With derived from r2SCAN and from the RPA on formation and cohesion (on r2SCAN's orbitals), we obtain for Ir3Zn2Si (P-3m1) a RPA–DFT formation energy discrepancy of 0.03 eV/atom. Calculations on Ba2NiO6U (Fm-3m) with derived from the RPA on the spins' coupling (on r2SCAN+U's orbitals) (remark: too small to rank the orders) yield an E_FM − E_AFM for the lowest antiparallel configuration (RPA) of -2 meV per magnetic atom. With AMSET (on r2SCAN's bands), we obtain for Cu2MgGeTe4 (I-42m) an electron mobility in the cell of 583.5 cm²/(V s) and a μ_h in the photovoltaic cell of 329.2 cm²/(V s). With HSE06, we obtain for F8K2Zn3 (C2/m) a calculated band gap of 6.68 eV. With HSE06, we obtain for AlO3Sn (P-31m) a calculated band gap of 3.47 eV. With r2SCAN with spin-orbit coupling, self-consistent, we obtain for FeCo5Ga2 (P4/mmm) a magnetic anisotropy energy density K calculated self-consistently with r²SCAN of -0.51 MJ/m³ and a self-consistent r2SCAN magnetic anisotropy energy per magnetic atom of -0.0485 meV. Calculations on AlBCu2Se4(103) (I-4) with r²SCAN yield a surface formation energy of 0.52 J/m². With r²SCAN, we obtain for GaLa2Ni (P21/m) a calculated band gap of 0.00 eV. Calculations on SnS2 (R-3m) with HSE06 yield a calculated band gap of 2.26 eV. In the lab, SnS2 (P-3m1) shows a band gap of 2.22 eV (single crystal, n-type, grown by chlorine vapor transport). With r2SCAN+U, we obtain for O8Ti3V (C222) a formation energy per atom of -2.98 eV/atom. With r²SCAN, we obtain for Al2BeS4 (I-42m) a density of 2.36 g cm⁻³, an energy relative to competing phases of -12 meV/atom and a cohesive energy E_c of 4.51 eV/atom. With r²SCAN, we obtain for Sc4NiAu3 (P4/mmm) a magnetic moment of 0.00 μB/atom.